Simulation summary

## SrSnF6 (Fm-3m)
r2SCAN shifted to the HSE06 gap results
n∞: 1.33
high-frequency relative permittivity: 1.78
n at 589 nm: 1.34
Abbe number Vd: 92
direct optical absorption onset E_onset at 1 μm⁻¹: 8.68 eV
calculated offset of the absorption onset above the band gap: 0.58 eV

## Fr2Cd2Te3 (C2/m)
r2SCAN+rVV10 shifted to the HSE06 gap results
n∞: 2.42
high-frequency relative permittivity: 5.86
n at 589 nm: 2.71
static electronic birefringence: 0.118
birefringence at a wavelength of 589 nm: 0.340
direct optical absorption onset E_onset at 1 μm⁻¹: 1.74 eV

## Ca2GaGeP (P21/m)
r2SCAN+rVV10 shifted to the HSE06 gap results
n∞: 3.63
high-frequency relative permittivity: 13.2
n at 589 nm: 3.83
static electronic birefringence: 0.888
birefringence at a wavelength of 589 nm: 0.932
direct optical absorption onset E_onset at 1 μm⁻¹: 1.24 eV

## CaRhTeO6 (P-31c)
r2SCAN shifted to the HSE06 gap results
n∞: 2.26
high-frequency relative permittivity: 5.09
n at 589 nm: 2.31
static electronic birefringence: 0.423
birefringence at a wavelength of 589 nm: 1.970
direct optical absorption onset E_onset at 1 μm⁻¹: 1.85 eV